DFT results

According to r2SCAN+rVV10, neutral antisite Al on the Ag sublattice (Al_Ag) (site 2 of 2) in Ag3ZnAl6 in P-3m1, #164 (40-atom supercell, referenced to the pure elements) has a formation energy of 0.5 eV.
According to LAK, the neutral Al self-interstitial (Al_i) in In5Al2P4Sb3 in Cm, #8 (42-atom supercell, referenced to the pure elements) (remark: doubtful: it includes the strain energy of another functional's geometry) has a formation energy of 3.0 eV.
At the MACE-MPA-0 (machine-learned potential) level, a neutral La-on-In antisite (site 1 of 2) in CaLaNi4In2 in Pmm2 (32-atom cell, from the pure elements) shows a formation energy of 0.8 eV.
According to SevenNet-0+D3(BJ) (machine-learned potential), a neutral S vacancy (3-fold site) in PbCd5S2Se4 in Cm (36-atom cell, from the pure elements) has a formation energy of 2.2 eV.
At the r2SCAN+D4 level, a neutral B vacancy (site 2 of 2) in InAl2B2As5 in P1 (30-atom cell, from the pure elements) shows a formation energy of 0.8 eV.
According to BEEF-vdW, a neutral La vacancy (V_La) (12-fold site) in La2Pd5Si2 in P4/mmm, #123 (36-atom supercell, referenced to the pure elements) (remark: doubtful: it includes the strain energy of another functional's geometry) has a formation energy of 3.5 eV.
At the HSE06 level, a neutral Hg vacancy in Ca2HgI4 in R-3m (28-atom cell, from the pure elements) (remark: doubtful: it includes the strain energy of another functional's geometry) shows a formation energy of -0.2 eV.
According to r2SCAN+D3(BJ)-ATM, a neutral O vacancy (V_O) (3-fold site) in La4Zr3O12 in R-3, #148 (38-atom supercell, referenced to the pure elements) has a formation energy of 6.7 eV.
At the PBEsol level, a neutral Te vacancy (V_Te) in BaGa2Se2Te2 in Cccm, #66 (42-atom supercell, referenced to the pure elements) shows a formation energy of 2.1 eV.
According to PBEsol, a neutral Cd vacancy (site 2 of 5) in MgCd5STe5 in P3m1 (36-atom cell, from the pure elements) has a formation energy of 2.3 eV.
According to HSE06, a neutral Sr vacancy in SrMg6Sn2 in P4/mmm (36-atom cell, from the pure elements) (remark: doubtful: it includes the strain energy of another functional's geometry) has a formation energy of 2.8 eV.
According to r2SCAN+D3(BJ)+SOC, neutral antisite Se on the S sublattice (Se_S) (site 2 of 2) in ordered MoS0.5Se1.25Te0.25 in Pm, #6 (24-atom supercell, referenced to the pure elements) (remark: doubtful: it includes the strain energy of another functional's geometry) has a formation energy of 0.4 eV.
According to r2SCAN+rVV10, a neutral Nb vacancy (next to 6 Se) in NbWS2Se2 in P3m1 (48-atom cell, from the pure elements) has a formation energy of 4.2 eV.
At the MACE-MPA-0 (machine-learned potential) level, a neutral Hf vacancy (V_Hf) (next to 1 C and 3 N) in Hf2CN in R3m, #160 (28-atom supercell, referenced to the pure elements) shows a formation energy of 2.7 eV.
At the PET-OMat-S (machine-learned potential) level, a neutral Se vacancy (site 2 of 7) in HfZr4Se7Te3 in P3m1 (45-atom cell, from the pure elements) (remark: doubtful: it includes the strain energy of another functional's geometry) shows a formation energy of 3.1 eV.
According to r2SCAN, a neutral Ba vacancy (V_Ba) in Ba2Au3InGa4 in P-4m2, #115 (30-atom supercell, referenced to the pure elements) has a formation energy of 3.5 eV.
According to r2SCAN-L, a neutral Se vacancy (V_Se) in NiAs-type MgSe (supercell size: 36 atoms, chemical potential limit: Se-rich) has a formation energy of 4.5 eV.
At the TM level, a neutral Au vacancy (V_Au) (site 2 of 2) in Pd12Au3Bi in P4/mmm, #123 (32-atom supercell, referenced to the pure elements) (remark: doubtful: it includes the strain energy of another functional's geometry) shows a formation energy of 2.1 eV.
At the PBEsol level, a neutral La vacancy (V_La) (site 2 of 2) in CaLa3Se4 in Cmmm, #65 (32-atom supercell, referenced to the pure elements) shows a formation energy of 2.4 eV.
According to HSE06, a neutral Mg-on-Sn antisite in MgLaSn in P63/mmc (36-atom cell, from the pure elements) (remark: doubtful: it includes the strain energy of another functional's geometry) has a formation energy of 1.7 eV.
At the r2SCAN level, a neutral La vacancy in SrLaPt2P2 in P-3m1 (24-atom cell, from the pure elements) shows a formation energy of 5.7 eV.
According to r2SCAN+rVV10, the neutral Br self-interstitial (Br_i) in MoOBr4 in I4, #79 (30-atom supercell, referenced to the pure elements) has a formation energy of 1.0 eV.
At the r2SCAN+SOC level, a neutral Se vacancy (V_Se) (site 2 of 2) in Sc4BiAsSe2 in P2/m, #10 (32-atom supercell, referenced to the pure elements) (remark: doubtful: it includes the strain energy of another functional's geometry) shows a formation energy of 4.4 eV.
At the r2SCAN level, a neutral O vacancy (next to 1 Fe) in Sr4FeSbO8 in Cmmm (28-atom cell, from the pure elements) (remark: not the ground state) shows a formation energy of 5.0 eV.
At the GAM level, neutral antisite Se on the S sublattice (Se_S) (site 3 of 3) in ordered Hg0.2Zn0.8S0.6Se0.4 in Imm2, #44 (30-atom supercell, referenced to the pure elements) (remark: doubtful: it includes the strain energy of another functional's geometry) shows a formation energy of 0.3 eV.
According to r2SCAN, a neutral Ba vacancy in Cs2BaThS4 in P2/m (32-atom cell, from the pure elements) has a formation energy of 8.0 eV.
According to MACE-MPA-0 (machine-learned potential), a neutral Y-on-In antisite in SrY3In4 in P4/mmm (32-atom cell, from the pure elements) has a formation energy of 1.2 eV.
At the HSE06 level, a neutral Cd vacancy (V_Cd) in CdAl2S3Se in P1, #1 (35-atom supercell, referenced to the pure elements) shows a formation energy of 4.2 eV.
According to r2SCAN-L, a neutral As vacancy (site 2 of 2) in Y4As3Te in P63/mmc (48-atom cell, from the pure elements) (remark: doubtful: it includes the strain energy of another functional's geometry) has a formation energy of 4.3 eV.
At the LDA level, neutral antisite Se on the Sn sublattice (Se_Sn) (site 2 of 2) in Sn2GeSe3 in P3m1, #156 (24-atom supercell, referenced to the pure elements) (remark: doubtful: it includes the strain energy of another functional's geometry) shows a formation energy of 1.9 eV.
At the SG4 level, a neutral Sb vacancy (V_Sb) (6-fold site) in Ba2HgSb2 in Cmc2_1, #36 (30-atom supercell, referenced to the pure elements) (remark: doubtful: it includes the strain energy of another functional's geometry) shows a formation energy of 1.6 eV.
At the PBEsol level, a neutral Li interstitial in HfWTi2O8 in C2/m (36-atom cell, from the pure elements) (remark: doubtful: it relaxed to a cell whose proportions differ from the given one's by over 8%) shows a formation energy of -0.7 eV.